Computed values

crystal & system & functional & remark & piezoelectric tensor component e$_{33}$ [C m⁻²] & piezoelectric tensor component e$_{31}$ [C m⁻²] & piezoelectric tensor component e$_{15}$ [C m⁻²] & clamped-film piezoelectric coefficient e$_{31}$,f [C m⁻²] \\
\hline
wurtzite GaN with 2.08% Li and 4.17% Ti on the cation sublattice & stress-free, one quasi-random Ga45Ti2LiN48 cell, single domain & r2SCAN & not checked against measurements & 0.76 & -0.39 & -0.26 & -0.59 \\
wurtzite AlN with Mg on 8.33% of the cation sites and Hf on 8.33% of the cation sites & stress-free, one quasi-random Al40Mg4Hf4N48 cell, single domain & LDA & not checked against measurements & 2.07 & -0.73 & -0.35 & -1.60 \\
wurtzite AlN with Mg on 8.33% of the cation sites and Ti on 8.33% of the cation sites & (0001) film at +1% biaxial strain, one quasi-random Al40Mg4Ti4N48 cell, single domain & LDA & not checked against measurements & 2.30 & -0.62 & -0.24 & -1.67 \\
wurtzite AlN with 8.33% In and 8.33% Y on the cation sublattice & stress-free, one quasi-random Al40In4Y4N48 cell, single domain & HSE06 & not checked against measurements & 1.56 & -0.63 & -0.37 & -1.17 \\